Computed values

| Crystal | Symmetry | System | Method | Remark | Result |
|---|---|---|---|---|---|
| SiClI_ads → SiCl_ads + I_ads on silicon-terminated tetragonal MoSi₂(112) | - | - | harmonic transition-state theory on optB88-vdW//rev-vdW-DF2 | the same calculation in rev-vdW-DF2 missed its lab check on barriers; the surface itself rearranges | log10 of the backward rate constant in s⁻¹ (300 °C, per site at unit coverages) 9.6 |
| clean (110) facet of Mo | - | bis(tert-butylimido)bis(dimethylamido)molybdenum adsorbed on a full inhibitor layer of pyridine (bound by pyridine → C5H4N* + ½ H2; 4.6 per nm²), 1.54 nm² supercell, gas pressure 10 Pa | transition-state theory on rev-vdW-DF2//r²SCAN+rVV10 | not checked against measurements; with estimated vibrations | log10 of the equilibrium fractional coverage by the intact molecule, ignoring reactions (250 °C) -10.4 |
| amorphous indium gallium zinc oxide with an atomic ratio of In:Ga:Zn = 10:1:1 | - | In atom (neighbours O at 2.08, 2.19, 2.23, 2.27 and 2.34 Å; H at 1.84 Å; nearest metal In at 3.25 Å; 1.84 Å from the defect) at interstitial H (charge -1; as H on metal; nearest metals In at 1.8 Å, In at 2.1 Å, In at 2.8 Å, In at 2.8 Å and In at 2.8 Å) | LAK on r²SCAN geometries | such values missed their lab check, which had only other elements; a learned potential made the glass; usually not the lowest form at this charge | quadrupole coupling C_Q of ¹¹⁵In -280 MHz; field-gradient asymmetry η 0.45 |
| the aqueous cleavage of the Si-Si bond of SiH3-SiH3 (a cluster model of silicon) by F⁻ | - | 3 further explicit waters, etchant at 1 mol/L, associative path | r²SCAN-D4/SMD//B3LYP-D4 | this method missed its lab check; no saddle was found, so a constrained structure stands in for it | Gibbs energy of the third transition state relative to the separated reactants (Si-O forms, 25 °C) 93.0 kJ/mol |
| amorphous Si₄₀C₄₄H₆₀ (SiC:H, [H] = 42 at.%) | - | reaction Si-Si + H2 → Si-H + H-Si of one molecule with one Si-Si bond, at one 2.28 Å bond picked as typical, with the attacked Si bonded to 2 C and 2 Si, and the leaving Si to 3 C and 1 Si at angles of 103°, 112° and 117° to the bond, at the transition state | r²SCAN+rVV10 | the glass is a bond-switching model; other bonds change too; leaves out any barrier to the bond's final parting | Bader charge of the attacked Si 2.13 e; Bader charge of the leaving Si 2.50 e; Bader charge of the molecule's attacking H -0.49 e; Bader charge of the transferred H -0.70 e |
| CN adlayer on Si-terminated NiSi₂(111) | - | in-plane cell area 1.15 nm² | rev-vdW-DF2 | the surface itself rearranges; at best metastable in rev-vdW-DF2; lies above a mixture of thinner and denser layers in rev-vdW-DF2; may be far too high, as forms that rebuild the surface were set aside | work function (13.0 per nm²) 7.97 eV; mean Bader charge per adsorbate (13.0 per nm²) -1.42 e; work function (13.9 per nm²) 8.33 eV; mean Bader charge per adsorbate (13.9 per nm²) -1.38 e |
| polar orthorhombic (Pca21) ZrO2 with Ga on 6.25% of the cation sites and compensating vacancies on 1.56% of the O sites | - | (001) film at +3% biaxial strain, one quasi-random Zr30Ga2O63 cell, single domain, axis 1 the long one and 3 along the polarization as counted from fluorite | LDA | not checked against measurements | piezoelectric constant d33,f of a clamped film (along its normal) -6.74 pm/V |
| diamond cubic Si | Fd-3m | Al on Si's site next to a vacancy of Si, charge 0, spin 1/2, about C2h symmetry, nucleus: Si with 4 Si at 2.36 to 2.39 Å, 4.0 Å from the atom with the most spin, mean of 2 alike | DD-PBE0 on HSE06 geometries | sensitive to the k-mesh | net spin on the atom (in its Voronoi cell) 0.012 electrons |
| second intermediate in the aqueous cleavage of the Ge-Ge bond of Ge(SiH3)2(OH)-GeH3 (a cluster model of SiGe) by water | - | 3 further explicit waters, in pure water, associative path; at this point: with the bond broken and a new group on the center | ωB97M-V/SMD//B3LYP-D4 | - | intrinsic atomic orbital charge on the central Ge 0.81 e; intrinsic atomic orbital charge on the leaving Ge -0.36 e |
| amorphous-phase Ga₂O₃ | - | O atom (bonded to 3 Ga; 3.30 Å from the defect) at an O vacancy holding two H (charge +2; as one H on metal and a hydroxyl; the missing O was bonded to 4 Ga; nearest metals Ga at 1.8 Å, Ga at 2.1 Å, Ga at 2.2 Å, Ga at 2.4 Å and Ga at 3.3 Å) | r2SCAN | such values missed their lab check; a learned potential made the glass | quadrupole coupling C_Q of ¹⁷O 5.57 MHz; field-gradient asymmetry η 0.31 |
| InGaZnO₄ | P2/m | substitutional Tc impurity at the Ga site, Ga and Zn ordered in rows, charge +3, spin 1/2, about Cs symmetry, nucleus: Ga with 5 O at 1.84 to 2.09 Å, 3.44 Å from the atom with the most spin, mean of 2 alike | HSE06 | the isotropic part lacks core polarization | principal ⁶⁹Ga hyperfine value (smallest in size) 5.43 MHz; principal ⁶⁹Ga hyperfine value (middle in size) 5.47 MHz; principal ⁶⁹Ga hyperfine value (largest in size) 7.16 MHz |
| V₅Si₃ | I4/mcm | r2SCAN-relaxed structure | PBEsol + Boltzmann transport with a constant mean free path | the same calculation in r2SCAN missed its lab check; the mean Hall coefficient's sign depends on the scattering that is assumed | ordinary weak-field Hall coefficient at 295 K (negative if electron-like) (field along a) -0.211 ×10⁻¹⁰ m³/C; ordinary weak-field Hall coefficient at 295 K (negative if electron-like) (field along c) 4.41 ×10⁻¹⁰ m³/C; ordinary weak-field Hall coefficient at 295 K (negative if electron-like) (averaged over directions) 1.33 ×10⁻¹⁰ m³/C |
| neutral B atom interacting with a neutral Cs atom in vacuum | - | lowest electronic state found, relative to the separated-atom limit | scalar-relativistic LDA | not checked against measurements; the basis may hold a barely bound electron too tightly | interaction energy (0.15 Å apart) 9020.2 eV; interaction energy (0.45 Å apart) 812.7 eV |
| the second transition state in the aqueous cleavage of the Si-O bond of Si(OSiH3)2(OH)-OSiH3 (a cluster model of SiO2) by HF2⁻ | - | 3 further explicit waters, etchant at 1 mol/L, associative path; at this point: H transfer | ωB97M-V/SMD//B3LYP-D4 | - | Si-O Wiberg bond order (bond to the leaving group) 0.44; intrinsic atomic orbital charge on the central Si 1.90 e; intrinsic atomic orbital charge on the leaving O -0.91 e |
| gallium zinc oxide (amorphous, 1 Ga per 5 Zn) | - | Ga atom (with a share of the trapped electrons; neighbours O at 1.84, 1.89 and 1.95 Å; nearest metal Zn at 2.34 Å; 2.46 Å from the defect) at an O vacancy holding one H (charge -1; as H on metal; the missing O was bonded to 2 Ga and 1 Zn; nearest metals Ga at 1.7 Å, Zn at 1.8 Å, Ga at 2.5 Å, Zn at 3.1 Å and Zn at 3.3 Å) | LAK ΔSCF on r²SCAN geometries | not checked against measurements; a learned potential made the glass; metals trap two of the electrons, and in HSE06 such forms are almost never as stable as charge +1; without the cell's charged background, about 0.2 eV higher per unit of positive charge | core-level Ga 2p binding-energy shift (relative to its element's mean in the defect-free film) -0.44 eV |
| an isolated pair of neutral Ga and Bi atoms | - | lowest electronic state found, relative to the separate atoms | scalar-relativistic Hartree-Fock | not checked against measurements; lacks spin-orbit coupling, which matters here | interaction energy (1.8 Å apart) 7.784 eV; interaction energy (2 Å apart) 3.317 eV; interaction energy (2.2 Å apart) 1.135 eV; interaction energy (2.4 Å apart) 0.229 eV |
| formation of a rearranged SiH₃CH⁺ ion via e⁻ + CH₂SiH₃ → SiH₃CH⁺ + H + 2e⁻ in the gas phase | - | parent molecule: silylmethyl radical | B2GP-PLYP-D3(BJ)//ωB97X-D3(BJ) | not checked against measurements | thermochemical threshold energy at 0 K 10.95 eV |
| OH⁻-induced splitting of GaF₂(H₂O)-OGa(OH)₂(H₂O) (Ga₂O₃ model cluster) at its Ga–O bond under aqueous conditions | - | 3 more waters included explicitly, 1 mol dm⁻³ etchant, proceeds by hydrolysis | LC-ωPBE-D3(BJ)/SMD//B3LYP-D4 | this method missed its lab check; the metal has fewer neighbors than in many solids, so may react far more easily than its film; the metal may hold too few waters; ωB97M-V's barriers on metals are below measured ones; forms with a further bridge, which can be much lower, were left out | Gibbs energy barrier at 25 °C (largest rise from the reactants or any minimum reached first) 28.9 kJ/mol; log10 of the Eyring rate per bond in s⁻¹ (25 °C, 1 mol/L of etchant) 7.7 |
| O vacancy with added S near the amorphous HfO₂/amorphous In₃GaZn₂O₈ interface | - | distance from interface 1 into the amorphous HfO₂: 0.1 Å | r2SCAN | one site in one model; a lower structure may be missing; includes a wider rearrangement of the stack; not checked against measurements | binding energy (positive if bound) relative to a free S atom (charge +2 before and after) 1.45 eV; binding energy (positive if bound) relative to a free S atom (Fermi level at the VBM of amorphous In3GaZn2O8) 2.58 eV; binding energy (positive if bound) relative to a free S atom (Fermi level at mid-gap of amorphous In3GaZn2O8) 1.45 eV |
| Cd in place of Al at the 180° domain wall on (10-10) in wurtzite AlN | - | the zigzag inversion boundary IDB*, charge -1, one defect per 93 Å² of wall, wall moving held flat | r²SCAN on r²SCAN+rVV10 geometries | not checked against measurements; uncorrected for its images' field, which can attract the wall | barrier for the wall to step through the defect (easier direction) 3.306 eV; barrier for the wall to step through the defect (harder direction) 3.590 eV; highest overall climb for the wall to pass the defect (easier direction) 3.581 eV; highest overall climb for the wall to pass the defect (harder direction) 3.632 eV |
| bare TiN (100) substrate | - | surface N atom (bonded to 5 Ti, and to W of the adsorbate; level with the adsorbate-free surface's top heavy atom) beside intact adsorbed WF6, at a coverage of 0.86/nm² | r²SCAN on r²SCAN+rVV10 geometries | - | Bader charge of N (ground state) -1.75 e; Bader charge of N (with the core hole, counting its charge) -1.47 e |
| N/NiAl(110) (Al/Ni termination, O precoverage 10.7 nm⁻²) | - | in-plane cell area 0.94 nm² | rev-vdW-DF2 | the surface itself rearranges | net Bader charge on the adsorbate -1.95 e; work function change on adsorption -0.04 eV; highest harmonic wavenumber of the adsorbate 671 cm-1 |
| V_O + 2 H near the amorphous SiO₂/amorphous InGaZnO₄ interface, model 2 | - | distance from interface 1 into the amorphous InGaZnO₄: 2.3 Å | HISS | one site in one model; includes a wider rearrangement of the stack; not checked against measurements | binding energy (positive if bound) relative to 2 free H atoms (charge 0 before and after) 5.06 eV |
| cassiterite (SnO₂) | - | substitutional C impurity at the O site, charge -1, spin 1/2, about C2v symmetry, nucleus: Sn with 5 O at 2.06 to 2.12 Å and 1 C at 2.08 Å, 2.08 Å from the atom with the most spin, mean of 3 alike | r²SCAN on HSE06 geometries | - | net spin on the atom (in its Voronoi cell) 0.000 electrons |